Calculated properties

Within CAM-B3LYP, rhombohedral YAsO3 (space group No. 160) is found to have a computed VBM–CBM gap of 8.60 eV.